Calculated properties

At the a mean-field microkinetic model on RPBE//rev-vdW-DF2 (worse than guessing on published processes) level, Mo-on-Mo(110) thermal ALD (MoH(C5H5)(CO)3 → H2O) (doses: 10 Pa for 2 s then 100 Pa for 10 s, with 5 s purges) (remark: this model missed its lab check; the model has no sink for the precursor's carbon, so any that stays limits growth; saturation is unsure, as dense layers rebuild the surface; no growth of Mo, with solid C favoured; that may be false, as this functional puts deposition too far uphill) shows a net Mo gain per ALD cycle at a substrate temperature of 400 °C of 0.12 atoms/nm².